PET-MAD-S 1.6 (machine-learned potential) gives HfTi2Ir2PdZnIn2 (space group Amm2) a volume of 17.0 Å³/atom.